DFT results

## Al3In2P2As3 in C2, (100) slab, d_slab = 13.6 Å
HISS results
ionization energy: 5.20 eV

## ZnHgSeTe in P3m1, (11-20) slab, d_slab = 8.6 Å
r2SCAN meta-GGA results
ionization energy: 5.53 eV